C<sub>18</sub>H<sub>18</sub>Cl<sub>2</sub>N<sub>2</sub>O<sub>2</sub> (P-1, triclinic) (-3% biaxial strain parallel to (010), zero out-of-plane strain) was studied in r²SCAN+D3(BJ), where its mean nearest-neighbour distance equals 1.138 Å, its shortest Cl–neighbor distance in the first coordination shell equals 1.740 Å and its maximum first-shell bond length around chlorine equals 1.740 Å. ordered Hf<sub>0.5</sub>Ti<sub>2.5</sub>Sn<sub>2</sub> (P4/m, tetragonal) (+1.5% biaxial strain parallel to (001), zero out-of-plane strain) was studied in r2SCAN, where its mean nearest-neighbour distance equals 2.802 Å, its shortest Sn–neighbor distance in the first coordination shell equals 2.776 Å and its maximum first-shell bond length around tin equals 2.958 Å. SnAs<sub>4</sub>Se<sub>7</sub> (P-3m1, trigonal) (+2.4% [11-20] uniaxial strain, lateral dimensions fixed) was studied in r²SCAN+rVV10, where its mean nearest-neighbour distance equals 2.696 Å, its shortest As–neighbor distance in the first coordination shell equals 2.598 Å and its maximum first-shell bond length around arsenic equals 2.868 Å. Within PBEsol, InAgCoSb (Pmn2<sub>1</sub>, orthorhombic) (using the CoNiInSb cell parameters) is found to have a mean nearest-neighbour distance of 2.511 Å and an average distance from the Ag site to its 10 nearest neighbors of 2.696 Å. AuSrO<sub>2</sub> (C2/m, monoclinic) (-1.5% [010] uniaxial strain, lateral dimensions fixed) was studied in HSE06, where its mean nearest-neighbour distance equals 2.153 Å, its shortest Sr–neighbor distance in the first coordination shell equals 2.573 Å and its maximum first-shell bond length around strontium equals 2.576 Å. Within r2SCAN, Pd<sub>4</sub>Ta (I4/m, tetragonal) (using the TaNi<sub>4</sub> cell parameters) is found to have a mean nearest-neighbour distance of 2.537 Å and an average distance from the Pd site to its 12 nearest neighbors of 2.553 Å. AlCo<sub>2</sub>Ti (P4/mmm, tetragonal) (using the MnCo<sub>2</sub>Al cell parameters) was studied in r2SCAN, where its mean nearest-neighbour distance equals 2.447 Å and its average distance from the Ti site to its 8 nearest neighbors equals 2.454 Å. Al<sub>2</sub>CuPtTi<sub>2</sub> (P-6m2, hexagonal) (-2.4% [1-100] uniaxial strain, lateral dimensions fixed) was studied in r2SCAN, where its mean nearest-neighbour distance equals 2.548 Å, its shortest Al–neighbor distance in the first coordination shell equals 2.457 Å and its maximum first-shell bond length around aluminum equals 2.849 Å. MgCd5SeTe5 (P3m1) (on the lattice of MgZn5SeTe5) was studied in r2SCAN, where its mean nearest-neighbour distance equals 2.630 Å and its average distance from the Cd site to its 4 nearest neighbors equals 2.665 Å. tetragonal NdAuIn$_3$ (I4mm) (on the lattice of NdCuIn3) was studied in PBEsol, where its mean nearest-neighbour distance equals 2.758 Å and its average distance from the Au site to its 5 nearest neighbors equals 2.648 Å. O1-NiO<sub>2</sub> (+2.25% shear deformation between [11-20] and [1-100]) was studied in HSE06+D3, where its mean nearest-neighbour distance equals 1.840 Å, its shortest Ni–neighbor distance in the first coordination shell equals 1.840 Å and its maximum first-shell bond length around nickel equals 1.853 Å. Within r2SCAN, Sn<sub>2</sub>TiGa<sub>3</sub>N<sub>2</sub> (P3m1, trigonal) (using the Sc<sub>3</sub>TiSn<sub>2</sub>N<sub>2</sub> cell parameters) is found to have a mean nearest-neighbour distance of 2.394 Å and an average distance from the Ga site to its 3 nearest neighbors of 2.441 Å. Within r2SCAN, PbLa (Pm-3m, cubic) (using the LaIn cell parameters) is found to have a mean nearest-neighbour distance of 3.428 Å and an average distance from the Pb site to its 8 nearest neighbors of 3.428 Å. AlCuCoRu (P4mm, tetragonal) (+2.25% shear deformation between [001] and [110]) was studied in PBEsol, where its mean nearest-neighbour distance equals 2.449 Å, its shortest Al–neighbor distance in the first coordination shell equals 2.440 Å and its maximum first-shell bond length around aluminum equals 3.004 Å. XeF2 (Fm-3m) was studied in r²SCAN+D3(BJ), where its mean nearest-neighbour distance equals 2.687 Å, its lattice parameter a equals 6.206 Å and its shortest distance between xenon and a neighbouring atom equals 2.687 Å. Within PBEsol, Pd<sub>3</sub>Pt<sub>3</sub>Fe (Cm, monoclinic) (using the FeCo<sub>3</sub>Pd<sub>3</sub> cell parameters) is found to have a mean nearest-neighbour distance of 2.550 Å and an average distance from the Pt site to its 12 nearest neighbors of 2.618 Å. Within HSE06, ScSiNO2 (Imma) (on the lattice of LuSiNO2) is found to have a mean nearest-neighbour distance of 1.900 Å and an average distance from the Sc site to its 5 nearest neighbors of 2.235 Å. SnAuAg<sub>2</sub> (P4/mmm, tetragonal) (using the Cu<sub>2</sub>AuSn cell parameters) was studied in PBEsol, where its mean nearest-neighbour distance equals 2.763 Å and its average distance from the Ag site to its 12 nearest neighbors equals 2.796 Å. Pd5Ni7 (Cmmm) (on the lattice of Co5Ni7) was studied in r2SCAN, where its mean nearest-neighbour distance equals 2.365 Å and its average distance from the Pd site to its 12 nearest neighbors equals 2.493 Å. Within r2SCAN, Al<sub>3</sub>PdRh<sub>2</sub>Hf<sub>3</sub> (P-62m, hexagonal) (-3% biaxial strain parallel to (0001), zero out-of-plane strain) is found to have a mean nearest-neighbour distance of 2.587 Å, a shortest Pd–neighbor distance in the first coordination shell of 2.483 Å and a maximum first-shell bond length around palladium of 2.483 Å. Within rev-vdW-DF2, B1 ZnO (remark: doubtful) is found to have a mean nearest-neighbour distance of 2.154 Å and an average distance from the Zn site to its 2 nearest neighbors of 2.154 Å. D1a Ni<sub>4</sub>W (+2.4% [110] uniaxial strain, lateral dimensions fixed) was studied in r2SCAN, where its mean nearest-neighbour distance equals 2.519 Å, its shortest Ni–neighbor distance in the first coordination shell equals 2.518 Å and its maximum first-shell bond length around nickel equals 2.603 Å. PtRu<sub>2</sub>Zr<sub>3</sub> (P4/mmm, tetragonal) (+3% biaxial strain parallel to (001), zero out-of-plane strain) was studied in r2SCAN, where its mean nearest-neighbour distance equals 2.893 Å, its shortest Pt–neighbor distance in the first coordination shell equals 2.940 Å and its maximum first-shell bond length around platinum equals 3.388 Å. Within r2SCAN, AlPt<sub>2</sub>Nb (Fm-3m, cubic) (using the NbRu<sub>2</sub>Al cell parameters) is found to have a mean nearest-neighbour distance of 2.665 Å and an average distance from the Pt site to its 8 nearest neighbors of 2.665 Å.